Computed values

With DFT-PBEsol, we obtain for Cl substituting for Si at the Σ3 (112)[1-10] symmetric tilt grain boundary in fluorite CoSi2 (0.96 solute atoms per nm²) (remark: not checked against measurements) a segregation energy from the same sort of site in bulk CoSi2 (negative if bound) at the most stable site of -1.05 eV.